ordered Ga2Te2.5S0.5 (No. 1); PET-OMAD-S (machine-learned potential); heat of formation: -0.32 eV per atom
Rb2HfI6 (Fm-3m); r2SCAN+D3(BJ)-ATM (remark: doubtful: it includes the strain energy of another functional's geometry); heat of formation: -1.63 eV per atom
CdHfAs2O8 (No. 119); DFT-PBEsol; heat of formation: -1.86 eV per atom
intermetallic NiCuAl2 (No. 123); DFT (LDA) (remark: doubtful: it includes the strain energy of another functional's geometry); heat of formation: -0.48 eV per atom
TaWSe4 (tantalum tungsten selenide) (No. 8); PBE+D3(BJ); heat of formation: -0.67 eV per atom
YCI (No. 12); DFT (LDA); heat of formation: -1.11 eV per atom
YTaSe6 (yttrium tantalum selenide) (No. 6); DFT-PBE (remark: doubtful: it includes the strain energy of another functional's geometry); heat of formation: -0.85 eV per atom
ordered Al0.5Ga1.5O3 (No. 8); revPBE+D3; heat of formation: -2.11 eV per atom